DFT results

| formula | case | functional | remark | result |
|---|---|---|---|---|
| isolated neutral Sc–Ni atom pair | lowest electronic state found, classical scattering by the repulsive part of the potential, by centre-of-mass energy | scalar-relativistic LDA | not checked against measurements | momentum-transfer cross section at 100 eV 2.93 Å²; momentum-transfer cross section at 300 eV 1.82 Å²; momentum-transfer cross section at 1000 eV 0.998 Å²; momentum-transfer cross section at 3000 eV 0.506 Å² |
| isolated neutral O–Ga atom pair | lowest electronic state found, classical scattering by the repulsive part of the potential, by centre-of-mass energy | scalar-relativistic MP2 | not checked against measurements | momentum-transfer cross section at 100 eV 2.34 Å²; momentum-transfer cross section at 300 eV 1.34 Å²; momentum-transfer cross section at 1000 eV 0.636 Å² |